Calculated properties

Crystal & System & Functional & Remark & Bader charge of the reacting Ru atom at the transition state [e] & Bader charge of the reacting O atom at the transition state [e] & Bader charge of the reacting Hf atom at the transition state [e] & Bader charge of the reacting C atom at the transition state [e] \\
\hline
bare (0001) face of ruthenium & reaction [C4H7O]* + Hf(MeCp)2Me(OMe) → Me* + [C4H7O]Hf(MeCp)2(OMe)* (Hf(MeCp)2Me(OMe) = methoxo(methyl)bis(methylcyclopentadienyl)hafnium) at a full inhibitor layer of butanal (bound by butanal → C4H7O* + ½ H2; 3.8 per nm²), less one molecule per cell,, 1.57 nm² surface unit cell & r²SCAN+rVV10 & an unconfirmed saddle & 0.24 & -1.16 & 2.30 & -0.47 \\